Simulation summary

crystal & space group & case & method & energy relative to the unstrained cell [meV/atom] & uniaxial stress, positive in tension [GPa] \\
\hline
Sr2SnTiO6 & Fm-3m & +2.4% uniaxial strain along [110], other dimensions held & rigid-ion Morse (force field) & 6.362 & 6.500 \\